PBE predicts that Tm4Tb2Ni2Ga (Immm) has an average volume per atom of 23.9 Å^3/atom.

PBE+D3 gives BiSbS3 (Cm) an average volume per atom of 25.4 Å^3/atom.